[GGA-PBEsol] Ba₂AuAs [Fm-3m, #225]: formation energy from the elements = -0.93 eV atom⁻¹
[GGA-PBEsol] Pb₃GeSn₂S₂Se₄ [Amm2, #38]: formation energy from the elements = -0.44 eV atom⁻¹
[rVV10] Bi₄Sb₂Se₃ [P-3m1, #164]: formation energy from the elements = -0.16 eV atom⁻¹
[r2SCAN meta-GGA] WTi₂VC₄ [Pmm2, #25]: formation energy from the elements = -0.21 eV atom⁻¹
[MS1] Ta₃NbRh₄ [I4/mmm, #139]: formation energy from the elements = -0.52 eV atom⁻¹
[PET-OMAD-S (machine-learned potential)] TiRhAl₂ [P-6m2, #187]: formation energy from the elements = -0.50 eV atom⁻¹
[PET-MAD-S 1.6 (machine-learned potential)] BaSrMgB₂S₆ [Cm, #8]: formation energy from the elements = -1.48 eV atom⁻¹
[TM] costibite cobalt sulfoantimonide: formation energy from the elements = -0.46 eV atom⁻¹
[r2SCAN meta-GGA] Sn3PbGe8 [Cm]: formation energy from the elements = 0.10 eV atom⁻¹
[HSE06 hybrid DFT] NiAl₅ [I4/mcm, #140] (remark: doubtful: it includes the strain energy of another functional's geometry): formation energy from the elements = -0.28 eV atom⁻¹
[HSE06 hybrid DFT] MnPd [P4/mmm]: formation energy from the elements = -0.69 eV atom⁻¹
[SCAN] CaSnSe₂ [P4/mmm, #123]: formation energy from the elements = -1.33 eV atom⁻¹
[optB88-vdW] Hf₃Sc₃Ru₄Ga₂ [I4/mmm, #139] (remark: doubtful: it includes the strain energy of another functional's geometry): formation energy from the elements = -0.72 eV atom⁻¹
[r2SCAN meta-GGA] VMo2CrO6 [R3]: formation energy from the elements = -1.95 eV atom⁻¹
[optB88-vdW] ZrVB4 [Immm] (remark: doubtful: it includes the strain energy of another functional's geometry): formation energy from the elements = -0.76 eV atom⁻¹
[r2SCAN meta-GGA] AuNiO₂ [R-3m, #166]: formation energy from the elements = -0.78 eV atom⁻¹
[rVV10] Sn₁₃C [I-4m2, #119] (remark: doubtful: it includes the strain energy of another functional's geometry): formation energy from the elements = 0.27 eV atom⁻¹
[mBEEF] Pb₂TiSiO₆ [P4/mmm, #123]: formation energy from the elements = -2.19 eV atom⁻¹
[HSE06 hybrid DFT] Li₂AuH₅ [I4mm, #107]: formation energy from the elements = -0.10 eV atom⁻¹
[HSE06 hybrid DFT] Sr₂SSe [P4/mmm, #123] (remark: doubtful: it includes the strain energy of another functional's geometry): formation energy from the elements = -2.27 eV atom⁻¹
[GGA-PBEsol] Rb₃KO₂ [P-4m2, #115]: formation energy from the elements = -1.01 eV atom⁻¹
[r²SCAN+SOC] Mg₂ScCu [P4mm, #99]: formation energy from the elements = -0.12 eV atom⁻¹
[SCAN] Zr3CN2 [Immm] (remark: doubtful: it includes the strain energy of another functional's geometry): formation energy from the elements = -1.73 eV atom⁻¹
[MACE-MPA-0 (machine-learned potential)] Ta₂Ti₃Ge [R-3m, #166]: formation energy from the elements = -0.12 eV atom⁻¹